Within r²SCAN, Ba4InGe3 (Pmm2) is found to have a C11 of 59.1 GPa, a C12 of 19.2 GPa, a C13 of 12.8 GPa, a C22 of 62.1 GPa, a C23 of 21.9 GPa and a C33 of 47.8 GPa.